Calculated properties

We ran LDA on a neutral Si-on-Sn antisite defect (site 1 of 2) in tetragonal ordered Sn₀.₃₇₅Si₀.₆₂₅ (P4̄m2) (32-atom simulation cell) and found that its calculated energy gap between occupied and unoccupied states is 0.102 eV and its calculated width of the largest electronic gap close to E_F is 0.205 eV.
We ran r2SCAN+rVV10 on a neutral Mg-site vacancy in cubic Fe4 Mg1 Mo1 (F4̄3m) (24-atom simulation cell, with respect to the elemental phases) (remark: doubtful: it includes the strain energy of another functional's geometry) and found that its ΔE_f is 2.83 eV.
When RbCuF3 (I4/mcm) is calculated with HSE06, the B_0 is 35 GPa.
We ran mBJ on tetragonal O10 P2 Ta1 V1 (P4mm) (remark: doubtful) and found that its electron effective mass m* is 3.13 m_0.